bare (101) surface of anatase TiO2, reaction Ta(NMe2)5 → Ta(NMe2)4* + NMe2* (dissociative adsorption), surface cell area 1.16 nm²; r2SCAN+rVV10 (remark: crowded by its periodic images); d(Ta–O) at the TS (bond formed) 2.06 Å; d(N–Ti) at the TS (bond formed) 2.10 Å; R(Ta-N) in the transition-state geometry, bond broken 2.98 Å; lower bound on the size of the imaginary frequency along the reaction coordinate at the TS 51 cm-1